Simulation summary

| Compound | Space group | Case | Theory | Remark | Result |
|---|---|---|---|---|---|
| trigonal Cr2WMoN4 | #156 | -3% biaxial strain in the (0001) plane | GGA-PBE | - | ε⊥ (normal to the (0001) plane) 1.493 % |
| cubic MgPb2TeO6 | #225 | -0.75% biaxial strain in the (001) plane | GGA-PBEsol | doubtful | reciprocal of the direction-averaged inverse hole effective mass 0.633 m₀ |
| rhombohedral NiRu | #166 | - | PET-OMat-S (machine-learned potential) | - | V/N 12 Å3/atom |
| cubic LiH | #225 | +5.4% shear strain between [110] and [001] | HSE06@PBE | - | theoretical minimum direct band gap 3.961 eV |
| monoclinic MgBeS4 | #14 | - | GGA-PBE | - | crystal density 2.699 g/cc; nearest-neighbor distance averaged over all atoms 2.208 Å; lattice constant a 5.806 Å; cell length b 5.848 Å; length of lattice vector c 5.856 Å; angle between the a and c axes of the conventional cell 90.27 degrees |
| hexagonal TaW2N3 | #187 | -2% biaxial strain in the (0001) plane | GGA-PBE | - | mean density of states in a window of roughly ±0.2 eV centred on EF 0.414 states/eV per atom; E_strained − E_unstrained 19.27 meV per atom; average in-plane normal stress (+ tensile, − compressive) -14.89 GPa |
| orthorhombic CsInCl2 | #63 | on the lattice of CsNaCl2 | GGA-PBEsol | - | CBM effective mass 0.66 m₀ |
| Al8C3Si3 | Cm | - | GGA-PBE | - | mean density of states in a window of roughly ±0.4 eV centred on EF 0.190 states/eV per atom |